According to LDA, GeSnO4 (space group No. 65) has a theoretical Eg of 0.9 eV.
At the PBE level, In4GaSb3As2 (space group No. 44) shows a mean atomic volume of 33 Å^3/atom.
At the LDA level, Pb2SeTe (space group No. 99) ([001] axis strained uniaxially by +0.5%) shows a mean atomic volume of 30 Å^3/atom.
At the PBEsol level, ScGaN2 (space group No. 156) (biaxially strained by +1.5% in the (11-20) plane) (remark: doubtful) shows a directional harmonic mean hole mass ⟨1/mh*⟩⁻¹ of 2.501 m₀.